{"formula": "gaseous NH2I", "case": "name: iodoamine", "xc": "ωB97M-V//ωB97X-D3(BJ)", "I 5p share of the extra electron's orbital in the fragmented anion [%]": 97, "root-mean-square radius of the extra electron's orbital in the fragmented anion [Å]": 1.6}
{"formula": "bare TiN(100)", "case": "reaction InMe3 → C3H8In* + H* (by C-H scission, with the H going to the surface's N; InMe3 = trimethylindium), 1.16 nm² cell", "xc": "optB88-vdW//r2SCAN+rVV10", "remark": "not checked against measurements", "reaction energy (from the separated reactants to the adsorbed products) [eV]": 0.00}
{"formula": "amorphous 2:2:1 indium-gallium-zinc oxide", "case": "O atom (neighbours Ga at 1.92 Å (which has 4 O), In at 2.15 Å (6 O), In at 2.36 Å (6 O), In at 2.39 Å (6 O); 2.35 Å from the defect) at interstitial H (charge -1; as H on metal; nearest metals Ga at 1.5 Å, Ga at 2.5 Å, In at 2.6 Å, In at 3.0 Å and In at 3.1 Å)", "xc": "LAK ΔSCF on r2SCAN geometries", "remark": "not checked against measurements; a learned potential made the glass; usually not the lowest form at this charge; includes a lasting rearrangement of the glass; without the cell's charged background, about 0.2 eV higher per unit of positive charge", "core-level O 1s binding-energy shift (relative to its element's mean in the defect-free film) [eV]": -0.24}
{"formula": "amorphous Si40O70 (SiOₓ, x = 1.75)", "case": "reaction Si-Si + H2O → Si-OH + H-Si of one molecule with one Si-Si bond, at one 2.29 Å bond picked for a low transition state and as typical, with the attacked Si bonded to 3 O and 1 Si, and the leaving Si to 3 O and 1 Si at angles of 100°, 109° and 120° to the bond, with the molecule beside it, before it reacts", "xc": "r2SCAN+rVV10", "remark": "the glass is a bond-switching model", "Bader charge of the attacked Si [e]": 2.70, "Bader charge of the leaving Si [e]": 2.23, "Bader charge of the molecule's O [e]": -1.29, "Bader charge of the transferred H [e]": 0.65}
{"formula": "an isolated pair of neutral P and Zn atoms", "case": "lowest electronic state found, relative to the separate atoms", "xc": "scalar-relativistic r2SCAN", "remark": "not checked against measurements", "interaction energy (1.1 Å apart) [eV]": 40.90, "interaction energy (1.2 Å apart) [eV]": 26.83, "interaction energy (1.3 Å apart) [eV]": 17.47, "interaction energy (1.4 Å apart) [eV]": 11.14, "interaction energy (1.5 Å apart) [eV]": 6.861, "interaction energy (1.6 Å apart) [eV]": 4.003}
{"formula": "clean C54-TiSi2(001) slab", "case": "F atom (bonded to W, and to Ti of the surface; F-W 2.12 Å, F-surface Ti 2.05 Å; one of 2 alike) of intact adsorbed WF6, at a coverage of 0.64/nm²", "xc": "RPBE ΔSCF on r2SCAN+rVV10 geometries", "remark": "not checked against measurements; the thin slab distorts; the surface is metastable, as it has a lower form; at best metastable, as a reacted form is lower", "core-level F 1s binding-energy shift (relative to F bonded to W in gaseous WF6, after adding the adsorbate-free surface's work function) [eV]": -5.50}
{"formula": "Al0.75Sc0.25N:Y (2.08 cat%), layered hexagonal structure with the layers fixed flat", "case": "0 GPa, Al35Sc12YN48 quasirandom supercell, single configuration", "xc": "DFT-r2SCAN", "remark": "not checked against measurements", "energy relative to the wurtzite phase [meV per formula unit]": 128.3}
{"formula": "Ge:As (Fd-3m, [As] = 6.8×10²⁰ cm⁻³, 1.56% of Ge sites)", "case": "non-SOC calculation, ordered array of neutral impurities, host at its undoped r2SCAN lattice constants, conduction band edge defined at L", "xc": "TASK on r2SCAN geometries", "remark": "not checked against measurements", "shift of the valence band edge on doping (aligned at the host's cores) [eV]": -0.066, "spectral weight kept by the valence band edge [%]": 99, "share of the valence band edge on As [%]": 1.3, "shift of the conduction band edge on doping (aligned at the host's cores) [eV]": -0.093, "spectral weight kept by the conduction band edge [%]": 97, "share of the conduction band edge on As [%]": 1.9}
{"formula": "gaseous CaS⁺", "case": "doublet, cation of: calcium monosulfide", "xc": "ωB97X-D3(BJ)", "Ca-S distance [Å]": 2.433}
{"formula": "amorphous 1:3:6 indium-gallium-zinc oxide", "case": "Zn atom (bonded to 4 O; 4.00 Å from the defect) at interstitial H (charge +1; as a hydroxyl; nearest metals Zn at 2.5 Å, Zn at 2.7 Å, In at 2.7 Å, Zn at 2.7 Å and Ga at 2.8 Å)", "xc": "HSE06 on r2SCAN geometries", "remark": "such values missed their lab check; a learned potential made the glass; includes a lasting rearrangement of the glass", "quadrupole coupling C_Q of ⁶⁷Zn [MHz]": -18.4}
{"formula": "clean germanium (001) surface with a 2×1 reconstruction", "case": "reaction AsH2C(CH3)3(g) → AsHC(CH3)3* + H* (dissociative adsorption) at neighbouring atoms of two dimers in one row (bare Ge and bare Ge), surface supercell of 2.56 nm²", "xc": "r2SCAN+rVV10", "As-Ge distance at the transition state (a bond that the reaction forms) [Å]": 2.45, "H-Ge distance at the transition state (a bond that the reaction forms) [Å]": 1.81, "As-H distance at the transition state (a bond that the reaction breaks) [Å]": 1.88, "lower bound on the transition state's imaginary frequency [cm-1]": 770}
{"formula": "orthorhombic Pca2_1 ZrO2 with Y and Ge on 6.25% and 3.12% of the cation sites and compensating V_O on 1.56% of the O sites", "case": "0 GPa, Zr29Y2GeO63 quasirandom supercell, single configuration", "xc": "DFT-HSE06", "remark": "not checked against measurements", "calculated band gap (counting any defect levels) [eV]": 5.2}